RPBE predicts that LaAs (P63/mmc) (started as wurtzite) has an energy of formation of -1.37 eV/atom. In the lab, LaAs (NaCl structure, Fm-3m) shows a formation enthalpy of -73 kcal/mol.